[HSE06//r2SCAN+rVV10] Ge(110) with one H on every top Ge atom after H→Br exchange of 0.7 per nm², 1.36 nm² cell (remark: r2SCAN+rVV10 missed its lab check on level shifts): shift of the vacuum level from the unmodified surface (against the potential deep in the slab) = 0.25 eV